First-principles data

Q: What does DFT-PBEsol give for MgZn3F8 (Immm)?
A: The energy of mixing from ZnF2 and MgF2 in the P42/mnm structure is 1.440 meV/atom.